Crystal, Case, Functional, Remark, Result
amorphous SiO2 with 4.1 OH per nm², "band of the antisymmetric deformation of CH3 bonded to N (the higher in wavenumber of 2 such; 2 modes per cell) at the reacting site after the step O-H* + O-Hf(NEtMe)3* → (O)2Hf(NEtMe)2* + HNEtMe (earlier: Hf(NEtMe)4 binds at O-H and loses NEtMe as HNEtMe), 1.5 nm² cell", r²SCAN+rVV10, "such values missed their lab check in r2SCAN+rVV10; one small patch, and a learned potential made the glass; the product may have lower forms", intensity-weighted ⟨ν̃_harm⟩ 1502 cm⁻¹; harmonic wavenumber with deuterium substituted for hydrogen 1077 cm⁻¹
bare silicon (001) surface with a 2×1 reconstruction, "band of the Si-H stretch of SiH bonded to three Si (one mode per cell) at the reacting site after the step SiH2Cl2(g) → SiHCl2* + H* (at the two atoms of one dimer (bare Si and bare Si)), 2.4 nm² supercell", rev-vdW-DF2, the product may have lower forms, harmonic vibrational frequency 2084 cm⁻¹